[r²SCAN+rVV10] (-111)-oriented monoclinic ZrO2 after surface hydroxylation (4.5 × 10¹⁴ OH/cm² in bridging sites), Cl atom (bonded to O and Zr of the surface; accepting an H bond from O) of reacted Cl2 (split into Cl (on Zr) and ClHO (with OH from the slab, on Zr)), θ = 0.75 nm⁻² (remark: other products may be lower): bond length Cl-O (to the surface) = 1.71 Å, bond length Cl-Zr (to the surface) = 2.86 Å, hydrogen-bond length from H to its acceptor (accepted from O) = 2.55 Å, height above the adsorbate-free surface's top heavy atom = 1.2 Å